{"compound": "SrMgPd2Ga", "space_group": "I-4m2", "system": "(100) surface, 8.4 Å film", "method": "HSE06", "remark": "doubtful: it includes the strain energy of another functional's geometry", "surface energy [J/m2]": 0.90}
{"compound": "TlHgCsCl₆", "space_group": "No. 149", "system": "(11-20) surface plane, slab thickness = 13.7 Å", "method": "GAM", "remark": "doubtful: it includes the strain energy of another functional's geometry", "surface energy [J/m2]": 0.06}
{"compound": "AlSr₆Sb₂", "space_group": "No. 189", "system": "(10-10) surface plane, slab thickness = 22.4 Å", "method": "r2SCAN", "remark": "doubtful: it includes the strain energy of another functional's geometry", "surface energy [J/m2]": 0.38}
{"compound": "Ba5Ga2Bi5", "space_group": "C2/m", "system": "(110) surface, 4.5 Å film", "method": "LDA", "remark": "doubtful: it includes the strain energy of another functional's geometry", "surface energy [J/m2]": 0.70}
{"compound": "PbTe₂", "space_group": "No. 140", "system": "(100) surface plane, slab thickness = 10.3 Å", "method": "r2SCAN", "surface energy [J/m2]": 0.29}
{"compound": "CdBe₄Te₅", "space_group": "No. 119", "system": "(100) surface plane, slab thickness = 4.1 Å", "method": "HSE06", "surface energy [J/m2]": 0.28}
{"compound": "IrCuZnGa", "space_group": "I-4m2", "system": "(100) surface, 7.6 Å film", "method": "HSE12", "remark": "doubtful: it includes the strain energy of another functional's geometry", "surface energy [J/m2]": 1.53}
{"compound": "CuAg₄", "space_group": "No. 87", "system": "(100) surface plane, slab thickness = 9.5 Å", "method": "SevenNet-0 (machine-learned potential)", "surface energy [J/m2]": 1.01}
{"compound": "Pd3Ag2Sn", "space_group": "Cmmm", "system": "(010) surface, 12.3 Å film", "method": "r²SCAN+SOC", "surface energy [J/m2]": 1.25}
{"compound": "Zn₄O₃S", "space_group": "No. 121", "system": "(100) surface plane, slab thickness = 9.6 Å", "method": "PET-OMat-S (machine-learned potential)", "surface energy [J/m2]": 1.41}
{"compound": "AlOsMoLi", "space_group": "No. 216", "system": "(110) surface plane, slab thickness = 10.6 Å", "method": "r2SCAN", "surface energy [J/m2]": 2.47}
{"compound": "Al₂CuAg₂", "space_group": "No. 166", "system": "(10-11) surface plane, slab thickness = 9.9 Å", "method": "HSE06", "remark": "doubtful: it includes the strain energy of another functional's geometry", "surface energy [J/m2]": 0.99}
{"compound": "TcSrO₃", "space_group": "No. 12", "system": "(100) surface plane, slab thickness = 12.2 Å", "method": "BLYP", "remark": "doubtful: it includes the strain energy of another functional's geometry", "surface energy [J/m2]": 0.35}
{"compound": "MoRh2Co", "space_group": "I4/mmm", "system": "(100) surface, 5.6 Å film", "method": "HSE06", "remark": "doubtful: it includes the strain energy of another functional's geometry", "surface energy [J/m2]": 2.82}
{"compound": "Cu4Al", "space_group": "I4/m", "system": "(110) surface, 12.2 Å film", "method": "EAM (force field)", "surface energy [J/m2]": 1.80}
{"compound": "Al₃ZnCo₂", "space_group": "No. 123", "system": "(110) surface plane, slab thickness = 8.1 Å", "method": "SevenNet-0 (machine-learned potential)", "surface energy [J/m2]": 1.50}
{"compound": "RaF₂", "space_group": "No. 225", "system": "(311) surface plane, slab thickness = 9.5 Å", "method": "r²SCAN+SOC", "surface energy [J/m2]": 0.71}
{"compound": "PdRb₂F₆", "space_group": "No. 225", "system": "(111) surface plane, slab thickness = 14.8 Å", "method": "PET-MAD-S 1.6 (machine-learned potential)", "surface energy [J/m2]": 0.14}
{"compound": "BiPdCa", "space_group": "No. 216", "system": "(110) surface plane, slab thickness = 4.7 Å", "method": "MS-PBEl", "remark": "doubtful: it includes the strain energy of another functional's geometry", "surface energy [J/m2]": 0.64}
{"compound": "AlNiIrZr", "space_group": "No. 216", "system": "(110) surface plane, slab thickness = 6.6 Å", "method": "PET-OMat-S (machine-learned potential)", "surface energy [J/m2]": 1.52}
{"compound": "Ta3Cr", "space_group": "P4/mmm", "system": "(110) surface, 6.7 Å film", "method": "HSE06", "remark": "doubtful: it includes the strain energy of another functional's geometry", "surface energy [J/m2]": 2.91}
{"compound": "Nb2W2Mo", "space_group": "Fmm2", "system": "(010) surface, 4.5 Å film", "method": "r²SCAN+rVV10", "surface energy [J/m2]": 3.19}
{"compound": "BiCuBaSe₃", "space_group": "No. 11", "system": "(010) surface plane, slab thickness = 4.2 Å", "method": "r2SCAN", "surface energy [J/m2]": 0.39}
{"compound": "Mo₄W₃Nb₂", "space_group": "No. 164", "system": "(11-20) surface plane, slab thickness = 8.9 Å", "method": "vdW-DF3-opt2", "remark": "doubtful: it includes the strain energy of another functional's geometry", "surface energy [J/m2]": 3.18}